* Ba2Pt3Ga in Pmm2, V_Pt^{×} (next to 3 Pt), supercell of 24 atoms: r2SCAN+SOC D(E) averaged from about 0.4 eV below to about 0.4 eV above EF 0.443 states/eV per atom
* Ga3AlP2NAs in Pm: DFT (LDA) average volume per atom 18.1 Å3/atom
* Fe2Co in P-3m1, (10-10) surface, 13.7 Å film: DFT-PBEsol net magnetic moment μ 2.32 Bohr magnetons per atom
* Sr2MnReSi2 in P-4m2: DFT-HSE06 computed energy gap 0.00 eV
* MgSn4Se5 in C2/m, Ga substituting for Sn (site 2 of 2), 1 in 12: optB88-vdW (remark: doubtful: it includes the strain energy of another functional's geometry) substitutional energy 0.27 eV
* Co2GaGe2 in P-3m1: DFT-HSE06 computed energy gap 0.00 eV
* KBaVF6 in P3m1, Li_i^{×}, supercell of 27 atoms: r2SCAN+D3(BJ) total spin moment per cell 7 μB, maximum local spin moment 1.978 μB
* Li2YLuF8 in I-4: DFT-PBEsol ρ 5.106 g/cm^3, mean distance to the closest neighbouring atom 1.946 Å, unit cell dimension a 5.140 Å, lattice constant c 10.58 Å, avg. distance from Y to its 8 NNs 2.260 Å, avg. distance from Lu to its 8 NNs 2.234 Å
* Ba2CoN2, film, in (001) orientation,, ca. 13 Å thick, in the ordered crystal's own setting, outermost N sites occupied by P: DFT-HSE06 maximum local spin moment 2.194 μB
* Hg6SeTe5 in P2: DFT-HSE06 computed max. energy gap near EF 1.324 eV, computed E_LUMO − E_HOMO 1.324 eV
* (10-10)-oriented Sc3Ru2PdIn3 surface in P-62m, d_slab = 19.8 Å: DFT-PBEsol D(E) averaged from about 0.2 eV below to about 0.2 eV above EF 0.723 states/eV per atom
* MoIr2Co in Amm2, V_Co^{×}, supercell of 32 atoms: DFT-r2SCAN D(E) averaged from about 0.4 eV below to about 0.4 eV above EF 0.631 states/eV per atom, spin polarisation near the Fermi level 4.10 %, total spin moment per cell 8.753 μB, maximum local spin moment 1.635 μB
* SrBeAsH in P4/nmm, V_Be^{×}, 32-atom cell, chemical potentials of the pure elements: DFT-r2SCAN (remark: doubtful) defect formation energy 1.78 eV
* TiMoSe2Te2 in P3m1, As_Se (next to 3 Ti), site fraction 1/8: r2SCAN+rVV10 D(E) averaged from about 0.4 eV below to about 0.4 eV above EF 0.309 states/eV per atom
* zinc hexafluorotitanate in P-31c, Al_Ti, site fraction 1/6: r2SCAN+D3(BJ)-ATM total spin moment per cell 1 μB, maximum local spin moment 0.080 μB
* SrMg2Bi2 in P-1, Na substituting for Sr, 1 in 5: DFT-HSE06 (remark: doubtful: it includes the strain energy of another functional's geometry) substitutional energy 1.57 eV
* (110)-oriented Ca2BiAs surface in P4/mmm, d_slab = 7.5 Å: DFT-r2SCAN mean distance to the closest neighbouring atom 3.148 Å, film thickness measured between the outermost atomic centers 5.544 Å, minimum nearest-neighbour distance 3.038 Å
* Na2Li2SrP2 in R-3m, (11-20) surface, 8.8 Å film: DFT-HSE06 surface energy per unit area 0.69 J/m²
* Fe3Pt4Ni2 in C2/m: PBEsol+DMFT largest screened d-shell local moment in the paramagnetic phase 2.730 μB, max. d-shell μ_inst 2.912 μB
* PbSn3S4 in Pm, neutral S vacancy (site 2 of 4), 32-atom cell: r2SCAN+rVV10 average outward displacement of the defect's nearest neighbors -0.283 Å, maximum host-atom displacement Δr_max 0.345 Å
* scandium(III) telluride in Immm, F_i^{×}, Te-rich limit, 45-atom supercell: DFT-r2SCAN (remark: doubtful) defect formation energy -2.79 eV
* antimony phosphide in R3m, 2D form, 1-layer: HSE06+D3(BJ) (remark: doubtful) valence band maximum below the vacuum level 5.73 eV
* TaWC2, film, in (11-20) orientation,, approx. thickness 7 Å, Mo instead of the outermost Ta: HISS computed energy gap 0.00 eV
* MoCrC2 in P-3m1, Mn_Cr (site 1 of 2), site fraction 1/8: DFT-HSE06 D(E) averaged from about 0.4 eV below to about 0.4 eV above EF 0.321 states/eV per atom
* Ru2PtAg in R3m, (11-20) surface, 4.1 Å film: DFT-HSE06 (remark: doubtful: it includes the strain energy of another functional's geometry) surface energy per unit area 2.18 J/m²
* InSn2Te3 in P-3m1, (11-20) surface, 4.4 Å film: MS1 (remark: doubtful: it includes the strain energy of another functional's geometry) surface energy per unit area 0.19 J/m²
* Ag2In3 in C2/m: HISS computed energy gap 0.00 eV
* CrPO5 in P4/n, 2D form, 1-layer: r2SCAN+rVV10 net magnetic moment μ 0.14 Bohr magnetons per atom
* Sc2HfTaC4 in P2/m, neutral Sc vacancy (site 1 of 2), 32-atom cell, from the pure elements: DFT-PBEsol defect formation energy 8.25 eV
* (100)-oriented VTe4 surface in P4/mcc, d_slab = 12.7 Å: DFT (LDA) vacuum work function 4.88 eV
* K2NiPbN6O12 in Fm-3: DFT-HSE06 computed max. energy gap near EF 3.427 eV, computed E_LUMO − E_HOMO 3.427 eV, maximum local spin moment 1.646 μB
* Hf2Zr2Al3 in Cmmm, neutral Hf-on-Al antisite (site 1 of 2), 28-atom cell, from the pure elements: DFT-r2SCAN defect formation energy 2.32 eV